First-principles data

- the reaction SiI2* → SiI* + I* on Si-terminated hexagonal MoSi2(10-11): RPBE//rev-vdW-DF2 (remark: the surface itself rearranges) E$_{a}$ from the adsorbed reactant 0.06 eV
- aluminum nitride (AlN), Zr-for-Al substitution next to a Ca-for-Al substitution (ZrAl–CaAl), charge 0, atom: Ca with 4 N at 2.19 to 2.23 Å, part of the defect: r²SCAN ground-state q$_{Bader}$(Ca) 1.39 e